Simulation summary

clean (0001) surface of ruthenium, reaction Ru(EtCp)2 → C14H17Ru* + H* (by C-H scission; Ru(EtCp)2 = bis(ethylcyclopentadienyl)ruthenium) at a full inhibitor layer of CF3C2H4SH (bound by CF3C2H4SH → C3H4SF3* + ½ H2; 5.7 per nm²), less one molecule per cell,, 1.57 nm² supercell
functional: r2SCAN+rVV10
remark: the reference layer relaxed to a lower form
C–H distance of the forming or breaking bond in the activated complex: 1.66 Å
H–Ru distance of the forming or breaking bond in the activated complex: 1.69 Å
C–Ru distance of the forming or breaking bond in the activated complex: 2.32 Å

clean (110) surface of tungsten, reaction MoO2(acac)2 → C10H13MoO6* + H* (by C-H scission; MoO2(acac)2 = bis(acetylacetonato)dioxomolybdenum) at a full inhibitor layer of acetic acid (bound by AcOH → C2H3O2* + ½ H2; 7.4 per nm²), less one molecule per cell,, 1.48 nm² supercell
functional: r2SCAN+rVV10
C–H distance of the forming or breaking bond in the activated complex: 1.63 Å
H–W distance of the forming or breaking bond in the activated complex: 1.90 Å
C–W distance of the forming or breaking bond in the activated complex: 2.69 Å